DFT results

According to DFT-r2SCAN, tetragonal ordered Hf0.2Ti0.8C (space group I4/mmm) has a density of states within about 0.2 eV of the Fermi level of 0.132 states/eV per atom.

According to DFT-PBEsol, the (100) tetragonal AlRh2Mg2 surface (space group P4/mbm) (9.4 Å thick film) has a density of states within about 0.2 eV of the Fermi level of 0.449 states/eV per atom.

At the DFT (LDA) level, tetragonal Hf3Te2 (space group I4/mmm) shows a density of states within about 0.2 eV of the Fermi level of 0.551 states/eV per atom.

At the DFT-r2SCAN level, the (0001) hexagonal SnPt3 surface (space group P63/mmc) (9.2 Å thick film) shows a density of states within about 0.2 eV of the Fermi level of 0.640 states/eV per atom.

According to DFT (LDA), cubic InAgAuCa (space group F-43m) has a density of states within about 0.2 eV of the Fermi level of 0.400 states/eV per atom and a mean Fermi velocity of 8.731 10⁵ m/s.

According to DFT-HSE06, the (110) surface of TiPdNiSn (space group F-43m) (11.0 Å film) has a density of states within about 0.2 eV of the Fermi level of 0.518 states/eV per atom.

According to WC, orthorhombic Al2CoY (space group Cmcm) has a density of states within about 0.2 eV of the Fermi level of 0.776 states/eV per atom.

At the DFT-r2SCAN level, the (110) tetragonal CoMn2Cr surface (space group P4/mmm) (8.1 Å thick film) (remark: doubtful) shows a density of states within about 0.2 eV of the Fermi level of 0.545 states/eV per atom, a spin polarisation near the Fermi level of -26.30 % and a largest spin moment on one atom of 3.437 μB.

At the DFT-r2SCAN level, the (100) orthorhombic CoZrSi3 surface (space group Cmmm) (3.8 Å thick film) shows a density of states within about 0.2 eV of the Fermi level of 0.460 states/eV per atom, a spin polarisation near the Fermi level of -32.51 % and a largest spin moment on one atom of 1.640 μB.

At the HISS level, the (100) tetragonal AlZn surface (space group P4/nmm) (12.7 Å thick film) shows a density of states within about 0.2 eV of the Fermi level of 0.288 states/eV per atom.

According to DFT-HSE06, the (010) monoclinic TiZrN surface (space group C2/m) (4.7 Å thick film) has a density of states within about 0.2 eV of the Fermi level of 0.547 states/eV per atom.

According to MS-B86bl, the (11-20) rhombohedral GaCuNiLa surface (space group R3m) (4.2 Å thick film) has a density of states within about 0.2 eV of the Fermi level of 0.996 states/eV per atom.

At the DFT-r2SCAN level, a (10-10)-oriented film of In5NiY3 (~13 Å thick, indexed on the ordered crystal's axes, outermost In replaced by Cd) shows a density of states within about 0.2 eV of the Fermi level of 0.570 states/eV per atom.

According to DFT-r2SCAN, the (100) tetragonal Al2Sc2La surface (space group P4/mbm) (17.0 Å thick film) has a density of states within about 0.2 eV of the Fermi level of 0.913 states/eV per atom.

At the MGGAC level, the (11-20) rhombohedral Bi6AgPt surface (space group R-3) (10.5 Å thick film) shows a density of states within about 0.2 eV of the Fermi level of 0.469 states/eV per atom.

At the DFT-HSE06 level, a (110) film of YPdNiIn (about 9 Å thick, with Sn for the outermost In) shows a density of states within about 0.2 eV of the Fermi level of 0.420 states/eV per atom.

According to DFT-r2SCAN, the (10-10) C14 Laves phase V2Ta surface (8.7 Å thick film) has a density of states within about 0.2 eV of the Fermi level of 1.087 states/eV per atom.

According to r²SCAN+D3(BJ)+SOC, the (10-10) rhombohedral GaAg2PdY4 surface (space group R-3m) (4.3 Å thick film) has a density of states within about 0.2 eV of the Fermi level of 1.000 states/eV per atom.

According to DFT-r2SCAN, the (11-20) trigonal Ta3TiC2Sn2 surface (space group P3m1) (4.8 Å thick film) has a density of states within about 0.2 eV of the Fermi level of 0.376 states/eV per atom.

At the DFT-r2SCAN level, the (10-10) hexagonal Ga3Pd2PtMg3 surface (space group P-62m) (12.0 Å thick film) (remark: doubtful) shows a density of states within about 0.2 eV of the Fermi level of 0.403 states/eV per atom.

At the DFT-r2SCAN level, tetragonal Zn3CoTi4 (space group P4/mmm) shows a density of states within about 0.2 eV of the Fermi level of 0.691 states/eV per atom, a shear modulus (Hill average) of 31.53 GPa, a Young's modulus (Hill average) of 87.91 GPa, an elastic constant C11 of 180.6 GPa, an elastic constant C12 of 119.8 GPa and an elastic constant C13 of 122.9 GPa.

At the HSEsol level, a (11-20)-oriented film of titanium(III) oxide (Ti2O3) (ca. 8 Å thick, outermost oxygen exchanged for selenium) shows a density of states within about 0.2 eV of the Fermi level of 0.373 states/eV per atom.

At the DFT-r2SCAN level, a (100) film of Sr4Sb2N (about 10 Å thick (on the ordered crystal's own axes), with Bi for the outermost Sb) shows a density of states within about 0.2 eV of the Fermi level of 0.999 states/eV per atom.

At the DFT-HSE06 level, the (100) tetragonal Pd2CaGeSi surface (space group I4mm) (8.4 Å thick film) shows a density of states within about 0.2 eV of the Fermi level of 0.435 states/eV per atom.

According to DFT (LDA), monoclinic SnWS2Se2 (space group Cm) has a density of states within about 0.2 eV of the Fermi level of 0.331 states/eV per atom.

At the DFT-r2SCAN level, the (11-20) trigonal Ni2Co7 surface (space group P-31m) (8.5 Å thick film) shows a density of states within about 0.2 eV of the Fermi level of 0.844 states/eV per atom, a spin polarisation near the Fermi level of -70.82 % and a largest spin moment on one atom of 2.068 μB.

According to rev-vdW-DF2, a (0001)-oriented film of Au2PdMg4 (~15 Å thick, indexed on the ordered crystal's axes, outermost Mg replaced by Ag) has a density of states within about 0.2 eV of the Fermi level of 0.362 states/eV per atom.

According to DFT-HSE06, rhombohedral HfSc2Mg (space group R-3m) has a density of states within about 0.2 eV of the Fermi level of 0.886 states/eV per atom and a mean Fermi velocity of 2.415 10⁵ m/s.

According to DFT-r2SCAN, SrRhGe3 (space group I4mm) has a density of states within about 0.2 eV of the Fermi level of 0.341 states/eV per atom.

At the DFT-HSE06 level, the (110) tetragonal InIrY2 surface (space group P4/mmm) (4.9 Å thick film) shows a density of states within about 0.2 eV of the Fermi level of 0.506 states/eV per atom.

According to r²SCAN+D3(BJ), the (110) cubic AlCuRh2 surface (space group Fm-3m) (4.2 Å thick film) (remark: doubtful) has a density of states within about 0.2 eV of the Fermi level of 0.986 states/eV per atom.

According to optB88-vdW, the (11-20) surface of LaIrAs2 (space group R-3m) (6.1 Å film) has a density of states within about 0.2 eV of the Fermi level of 0.690 states/eV per atom.